{"formula": "phenakite-type beryllium phosphorus nitride", "case": "temperature: 300, grain: 20, mass of: Be, mass: 31.0", "xc": "Boltzmann equation in r2SCAN, with Be's mass set to 31", "direction-averaged κL (20 nm grains, 300 K, r²SCAN phonon BTE, one element's mass changed) [W/(m·K)]": 9.11}
{"formula": "barium aluminum niobate", "sg": "Fm-3m, cubic", "case": "temperature: 300, grain: 20, mass of: Ba, mass: 87.6", "xc": "Boltzmann equation in r2SCAN, with Ba's mass set to 87.6", "direction-averaged κL (20 nm grains, 300 K, r²SCAN phonon BTE, one element's mass changed) [W/(m·K)]": 4.13}
{"formula": "ZnBe4Se5", "sg": "I-4m2, tetragonal", "case": "temperature: 300, grain: 20, mass of: Zn, mass: 9.0", "xc": "Boltzmann equation in r2SCAN, with Zn's mass set to 9", "direction-averaged κL (20 nm grains, 300 K, r²SCAN phonon BTE, one element's mass changed) [W/(m·K)]": 8.55}